Simulation summary

transition-state theory on HSE06-D3(BJ)//r2SCAN+rVV10 run on amorphous HfO2 with 6.7 OH per nm², H2O adsorbed on a full inhibitor layer of butyltrihydroxysilane (bound by Si(nBu)(OH)3 + OH* → SiC4H11O3* + H2O; 4.2 per nm²), 1.19 nm² cell, gas at 10 Pa (remark: r2SCAN+rVV10 missed its lab check on layers' densities and losses; one patch of a glass that a learned potential made; the reference surface relaxed to a lower form) finished: log10 of the equilibrium fractional coverage by the intact molecule at 250 °C, ignoring reactions = -5.4
rev-vdW-DF2//r2SCAN+rVV10 run on clean (110) surface of molybdenum, reaction [C4H9O3P]H* + MoF6 → [C4H9O3P]MoF5* + HF at a full inhibitor layer of butylphosphonic acid (bound by BuPO3H2 → PC4H10O3* + ½ H2; 5.9 per nm²), 1.54 nm² cell (remark: not checked against measurements; from a constrained structure, not a true saddle; its electronic state is in doubt; the adsorbed precursor is ionized, so this holds only at about one per cell) finished: ΔE‡ (from the adsorbed state) = 4.85 eV
transition-state theory on r2SCAN+rVV10 run on clean (111) surface of copper, reaction [C4H9N]H* + RuO4 → [C4H9N]ORuO2(OH)* at a full inhibitor layer of butylamine (bound by BuNH2 → C4H10N* + ½ H2; 6.1 per nm²), 1.48 nm² cell, gas at 10 Pa (remark: not checked against measurements; an unconfirmed saddle; the adsorbed precursor is ionized, so this holds only at about one per cell; with estimated vibrations) finished: log10(ν / s⁻¹) of the reaction out of the adsorbed state at 250 °C = 11.6, log10 of the rate constant from the adsorbed state in s⁻¹ at 250 °C = 0.0
transition-state theory on ωB97M-V//r2SCAN+rVV10 run on amorphous Si3N4 with 4.3 NH2 and 4.3 NH per nm², reaction Ru(acac)2(CO)2 → RuC12H14O6* (in which the surface's Si-N bond parts; Ru(acac)2(CO)2 = bis(acetylacetonato)dicarbonylruthenium), 2.33 nm² cell, gas at 10 Pa (remark: r2SCAN+rVV10 missed its lab check on sticking probabilities; its edge-sharing tetrahedra may be unusually reactive; one patch of a glass that a learned potential made; the slab has a lower form) finished: Arrhenius activation energy of the reaction from the adsorbed state at 250 °C = 1.36 eV, log10 of the rate constant from the adsorbed state in s⁻¹ at 250 °C = -2.1, log kb (base 10, backward reaction, s⁻¹) at 250 °C = 2.1, log10 of the forward rate per site in s⁻¹ at 250 °C, ignoring the reverse reaction = -7.2
HSE06-D3(BJ)//r2SCAN+rVV10 run on m-ZrO2(-111) hydroxylated with 4.5 bridging OH nm⁻², tetrakis(dimethylamido)zirconium adsorbed on a full inhibitor layer of butanethiol (bound by BuSH + OH* → C4H9S* + H2O; 3.0 per nm²), 1.33 nm² cell (remark: not checked against measurements) finished: molecular E_ads, negative for exothermic adsorption = -1.08 eV
rev-vdW-DF2//r2SCAN+rVV10 run on clean TiN(100) surface, WOCl4 adsorbed on a full inhibitor layer of butanethiol (bound by BuSH → C4H9S* + ½ H2; 5.6 per nm²), 1.78 nm² cell (remark: not checked against measurements; the adsorbed precursor is ionized, so this holds only at about one per cell; the reference layer relaxed to a lower form) finished: molecular E_ads, negative for exothermic adsorption = -0.65 eV
r2SCAN+rVV10 run on clean (0001) surface of ruthenium, reaction C4H11OSi* + H2 → SiMe3(OMe) + H* at a full inhibitor layer of methoxytrimethylsilane (bound by SiMe3(OMe) → SiC4H11O* + ½ H2; 2.5 per nm²), 1.57 nm² cell (remark: some of the layer's molecules broke further as it was packed) finished: zero-point correction to the TS energy referenced to the separated reactants = 0.07 eV
transition-state theory on rev-vdW-DF2//r2SCAN+rVV10 run on H-passivated Ge(100)-2×1 with each dimer atom bonded to one H, reaction Ge-H* + MoO2Cl2 → Ge-(MoO2Cl2·H)*, 1.28 nm² cell, gas at 10 Pa (remark: this method missed its lab check on sticking probabilities; the product can fall back, so it assumes a further step that takes 1 s; with estimated vibrations) finished: lg(r_net / s⁻¹) per site, competing pathways excluded, T = 150 °C = -12.2, lg(r_net / s⁻¹) per site, competing pathways excluded, T = 250 °C = -12.4, lg(r_net / s⁻¹) per site, competing pathways excluded, T = 350 °C = -12.6, lg(r_net / s⁻¹) per site, competing pathways excluded, T = 450 °C = -12.7
transition-state theory on HSE06-D3(BJ)//r2SCAN+rVV10 run on a-TiO2 (4.1 OH/nm²), reaction Ru(cymene)(chd) → Ru(cymene)* + chd (Ru(cymene)(chd) = (1,3-cyclohexadiene)(p-cymene)ruthenium), 1.46 nm² cell, gas at 10 Pa (remark: r2SCAN+rVV10 missed its lab check on sticking probabilities; a higher saddle may lie on the way; a lower path may exist; a spin crossing wasn't calculated; one patch of a glass that a learned potential made; the saddle covers only part of the step) finished: lg(r_net / s⁻¹) per site, competing pathways excluded, T = 150 °C = -6.0, lg(r_net / s⁻¹) per site, competing pathways excluded, T = 250 °C = -2.2, lg(r_net / s⁻¹) per site, competing pathways excluded, T = 350 °C = -1.6, lg(r_net / s⁻¹) per site, competing pathways excluded, T = 450 °C = -1.3
optB88-vdW//r2SCAN+rVV10 run on bare cubic TaN(100), distorted, reaction butanal → C4H7O* + H* (by C-H scission, on the surface's metal atoms), 1.54 nm² cell (remark: r2SCAN+rVV10 missed its lab check on barriers; a lower path may exist; a structure isn't fully relaxed; its electronic state is in doubt; the ideal slab's distortion is peculiar to this cell) finished: apparent barrier (transition state vs. separated reactants) = -1.33 eV
rev-vdW-DF2//r2SCAN+rVV10 run on clean (110) surface of tungsten, reaction [C4H9S]* + Ru(EtCp)2 → EtCp* + [C4H9S]Ru(EtCp) (Ru(EtCp)2 = bis(ethylcyclopentadienyl)ruthenium) at a full inhibitor layer of butanethiol (bound by BuSH → C4H9S* + ½ H2; 6.1 per nm²), less one molecule per cell,, 1.48 nm² cell (remark: not checked against measurements; from a constrained structure, not a true saddle; the reference layer relaxed to a lower form) finished: apparent barrier (transition state vs. separated reactants) = 5.73 eV, ΔE‡ (from the adsorbed state) = 6.27 eV
rev-vdW-DF2//r2SCAN+rVV10 run on methylated amorphous SiO2 (a model of SiOCH), with 2.8 Si-CH3 and 1.4 OH per nm², carrying the product of O-H* + Mo(PhEt)2 → O-Mo(PhEt)(PhEt·H)*, reaction Mo(PhEt)(PhEt·H)* + H2 → Mo(PhEt·H)(H2)* + PhEt (with the co-reactant's H-H bond parted), 1.45 nm² cell (remark: not checked against measurements; one patch of a glass that a learned potential made; the precursor's own reaction is doubtful; the slab may have a lower form) finished: reaction energy to the adsorbed products, relative to the separated reactants = 0.10 eV, reaction energy between isolated reactants and isolated products = 0.54 eV, E_des of the gaseous product = 0.44 eV
optB88-vdW//r2SCAN+rVV10 run on amorphous Al2O3 with 7.2 OH per nm², carrying the product of O-H* + Mo(PhEt)2 → O-Mo(PhEt)(PhEt·H)*, reaction Mo(PhEt)(PhEt·H)* + H2 → Mo(PhEt·H)(H2)* + PhEt, 2.22 nm² cell (remark: not checked against measurements; one patch of a glass that a learned potential made; the slab has a lower form) finished: reaction energy between isolated reactants and isolated products = 2.27 eV
r2SCAN+rVV10 run on wurtzite CoO(0001) with 5.7 bridging OH per nm² (a model of native cobalt oxide), reaction Si(nPr)(OMe)3 → Si(nPr)(OMe)2* + OMe* (Si(nPr)(OMe)3 = trimethoxy(propyl)silane), 1.40 nm² cell finished: Bader charge on the reacting Co atom in the transition state = 1.33 e, Bader charge on the reacting Si atom in the transition state = 3.22 e
transition-state theory on r2SCAN+rVV10 run on amorphous MoO3 with 4.1 OH per nm² (a model of molybdenum's native oxide), tricarbonyl(trimethylenemethane)ruthenium adsorbed on a full inhibitor layer of ethanol (bound by EtOH + OH* → C2H5O* + H2O; 3.4 per nm²), less one molecule per cell,, 1.46 nm² cell, gas at 10 Pa (remark: not checked against measurements; one patch of a glass that a learned potential made; with estimated vibrations) finished: log10 of the equilibrium fractional coverage by the intact molecule at 250 °C, ignoring reactions = -8.2
optB88-vdW//r2SCAN+rVV10 run on disordered RuO2 layer on Ru(0001), with 3.8 OH per nm² (a model of ruthenium's native oxide), carrying the product of MoCl5 → MoCl4* + Cl*, reaction MoCl4* + H2 → MoHCl3* + HCl, 1.57 nm² cell (remark: not checked against measurements; its electronic state is in doubt; one patch of a glass that a learned potential made; the precursor's own reaction is doubtful) finished: reaction energy to the adsorbed products, relative to the separated reactants = 0.81 eV, reaction energy between isolated reactants and isolated products = 1.60 eV, E_des of the gaseous product = 0.78 eV
rev-vdW-DF2//r2SCAN+rVV10 run on H-terminated Si0.5Ge0.5(100)-(2×1) (one H per dimer atom), MoCl5 adsorbed, 1.22 nm² cell (remark: not checked against measurements; one random arrangement of the alloy) finished: molecular E_ads, negative for exothermic adsorption = -0.80 eV